Task: estimate the r2SCAN+rVV10 with HSE06 band edges result for cesium germanium iodide (11$\bar{2}$0) grown on copper indium sulfide (101).
Answer: valence band discontinuity ΔE$_v$ (positive if higher in CsGeI$_3$) 0.0483 eV and conduction band discontinuity ΔE$_c$ (positive if higher in CsGeI$_3$) -0.0719 eV

Q: What does r2SCAN+rVV10 give for the trinickel silicide (100)/bismuth oxychloride (001) interface (remark: this method failed a lab check: work of separation)?
A: The work of separation is 0.806 J/m^2.

Q: What does r2SCAN+rVV10 with HSE06 band edges give for P63/mmc Lu(10-10) on Pca21 ZrO2(100) (remark: this method failed a lab check: a barrier's change between two metals on one substrate)?
A: The E$_c$ − E$_F$ at the interface is 0.952 eV and the E$_F$ − E$_v$ at the interface is 4.55 eV.

Q: What does r2SCAN+rVV10 give for the AuZn (100)/BaAgP (10$\bar{1}$0) interface, fit 2?
A: The shortest nearest-neighbor distance across the interface is 2.53 Å and the interface dipole barrier is 0.629 eV.